Simulation summary

CuMgV2O7 (#9) was studied in r²SCAN+U, where its computed band gap equals 1.48 eV.
AgMg2GaSe4 (#121) was studied in HSE06, where its computed band gap equals 2.53 eV.
Within HSE06, inverse spinel NiFe2O4 (Imma) is found to have a computed band gap of 2.54 eV.
Within r²SCAN+D4, HfCl (R-3m) is found to have a computed band gap of 0.00 eV.